Calculated properties

junction between GaSb and InAs grown on GaSb(110)
functional: HSE06 with spin–orbit coupling
ΔE$_c$ (InAs relative to GaSb): -0.931 eV
ΔE$_v$ (GaSb relative to InAs): 0.591 eV
computed E$_g$(GaSb): 0.593 eV
computed E$_g$(InAs): 0.253 eV
measured: the interface of GaSb with InAs: conduction band offset = 0.92 eV (in size), valence band offset = 0.51 eV (GaSb's edge is the higher, (100) face, derived from measured 0.150 eV band overlap, superlattice optical absorption)

junction between SrSnO$_3$ and BaTi$_{0.25}$Zr$_{0.75}$O$_3$ grown on LaInO$_3$(001)
functional: a dielectric-dependent hybrid with spin–orbit coupling
remark: this method failed a lab check: barrier for electrons
ΔE$_c$ (BaTi0.25Zr0.75O3 relative to SrSnO3): 0.749 eV

Cd0.125Mg0.875S/ZnSe on ZnSe(001)
functional: HSE06 with spin–orbit coupling
ΔE$_c$ (ZnSe relative to Cd$_{0.125}$Mg$_{0.875}$S): -0.319 eV
ΔE$_v$ (Cd$_{0.125}$Mg$_{0.875}$S relative to ZnSe): -1.407 eV
computed E$_g$(Cd$_{0.125}$Mg$_{0.875}$S): 4.050 eV
computed E$_g$(ZnSe): 2.323 eV

junction between LaScO$_3$ and KTaO$_3$ grown on LaScO$_3$(001)
functional: a dielectric-dependent hybrid with spin–orbit coupling
remark: this method failed a lab check: barrier for electrons
ΔE$_c$ (KTaO$_3$ relative to LaScO$_3$): -2.461 eV

junction between AlSb$_{0.5}$As$_{0.5}$ and GaSb grown on GaSb(001)
functional: HSE06 with spin–orbit coupling
ΔE$_c$ (GaSb relative to AlSb0.5As0.5): -0.116 eV
ΔE$_v$ (AlSb0.5As0.5 relative to GaSb): -0.614 eV
computed E$_g$(AlSb0.5As0.5): 1.320 eV
computed E$_g$(GaSb): 0.589 eV

junction between Cd$_{0.5}$Hg$_{0.5}$S and MgSe grown on InP(001)
functional: HSE06 with spin–orbit coupling
ΔE$_c$ (MgSe relative to Cd0.5Hg0.5S): 1.796 eV
ΔE$_v$ (Cd0.5Hg0.5S relative to MgSe): 0.567 eV
computed E$_g$(Cd0.5Hg0.5S): 1.161 eV
computed E$_g$(MgSe): 3.524 eV

junction between Sn$_{0.09375}$Si$_{0.90625}$ and Ge$_{0.15625}$Si$_{0.84375}$ grown on Si(001)
functional: HSE06 with spin–orbit coupling
ΔE$_c$ (Ge0.15625Si0.84375 relative to Sn0.09375Si0.90625): 0.073 eV
ΔE$_v$ (Sn0.09375Si0.90625 relative to Ge0.15625Si0.84375): 0.236 eV
computed E$_g$(Sn0.09375Si0.90625): 0.693 eV
computed E$_g$(Ge0.15625Si0.84375): 1.001 eV

junction between Cd$_{0.3125}$Hg$_{0.6875}$Te and Cd$_{0.625}$Hg$_{0.375}$Te grown on CdTe(001)
functional: HSE06 with spin–orbit coupling
ΔE$_c$ (Cd0.625Hg0.375Te relative to Cd0.3125Hg0.6875Te): 0.355 eV
ΔE$_v$ (Cd0.3125Hg0.6875Te relative to Cd0.625Hg0.375Te): 0.143 eV
computed E$_g$(Cd0.3125Hg0.6875Te): 0.105 eV
computed E$_g$(Cd0.625Hg0.375Te): 0.603 eV

junction between In$_{0.1875}$Ga$_{0.8125}$As$_{0.625}$Sb$_{0.375}$ and In$_{0.6875}$Al$_{0.3125}$As$_{0.4375}$Sb$_{0.5625}$ grown on InAs(001)
functional: HSE06 with spin–orbit coupling
ΔE$_c$ (In$_{0.6875}$Al$_{0.3125}$As$_{0.4375}$Sb$_{0.5625}$ relative to In$_{0.1875}$Ga$_{0.8125}$As$_{0.625}$Sb$_{0.375}$): 0.371 eV
ΔE$_v$ (In$_{0.1875}$Ga$_{0.8125}$As$_{0.625}$Sb$_{0.375}$ relative to In$_{0.6875}$Al$_{0.3125}$As$_{0.4375}$Sb$_{0.5625}$): 0.065 eV
computed E$_g$(In$_{0.1875}$Ga$_{0.8125}$As$_{0.625}$Sb$_{0.375}$): 0.190 eV
computed E$_g$(In$_{0.6875}$Al$_{0.3125}$As$_{0.4375}$Sb$_{0.5625}$): 0.626 eV

junction between Hg$_{0.4375}$Zn$_{0.5625}$S$_{0.4375}$Se$_{0.5625}$ and MgS grown on MgS(001)
functional: HSE06 with spin–orbit coupling
ΔE$_c$ (MgS relative to Hg$_{0.4375}$Zn$_{0.5625}$S$_{0.4375}$Se$_{0.5625}$): 1.598 eV
ΔE$_v$ (Hg$_{0.4375}$Zn$_{0.5625}$S$_{0.4375}$Se$_{0.5625}$ relative to MgS): 1.681 eV
computed E$_g$(Hg$_{0.4375}$Zn$_{0.5625}$S$_{0.4375}$Se$_{0.5625}$): 1.259 eV
computed E$_g$(MgS): 4.539 eV

junction between Ga$_{0.25}$Al$_{0.75}$Sb and In$_{0.9375}$Ga$_{0.0625}$As$_{0.9375}$Sb$_{0.0625}$ grown on GaSb(001)
functional: HSE06 with spin–orbit coupling
ΔE$_c$ (In0.9375Ga0.0625As0.9375Sb0.0625 relative to Ga0.25Al0.75Sb): -1.401 eV
ΔE$_v$ (Ga0.25Al0.75Sb relative to In0.9375Ga0.0625As0.9375Sb0.0625): 0.224 eV
computed E$_g$(Ga0.25Al0.75Sb): 1.350 eV
computed E$_g$(In$_{0.9375}$Ga$_{0.0625}$As$_{0.9375}$Sb$_{0.0625}$): 0.173 eV

junction between Hg$_{0.5625}$Zn$_{0.3125}$Cd$_{0.125}$S$_{0.25}$Se$_{0.75}$ and MgSe grown on InP(001)
functional: HSE06 with spin–orbit coupling
ΔE$_c$ (MgSe relative to Hg$_{0.5625}$Zn$_{0.3125}$Cd$_{0.125}$S$_{0.25}$Se$_{0.75}$): 1.800 eV
ΔE$_v$ (Hg$_{0.5625}$Zn$_{0.3125}$Cd$_{0.125}$S$_{0.25}$Se$_{0.75}$ relative to MgSe): 1.006 eV
computed E$_g$(Hg$_{0.5625}$Zn$_{0.3125}$Cd$_{0.125}$S$_{0.25}$Se$_{0.75}$): 0.717 eV
computed E$_g$(MgSe): 3.524 eV